- alpha-aluminum oxide in #167, Co incorporated on the Al sublattice (Co_Al), net charge: -1, number of unpaired electrons: 3: HSE06 d_Co–O (3 nearest O) 1.96 Å, Co–O stretching force constant for the 3 nearest O neighbors 8.1 eV/Å², 4th to 6th shortest Co–O interatomic distance 2.13 Å, k_stretch(Co–O) for the 4th–6th nearest O 2.3 eV/Å²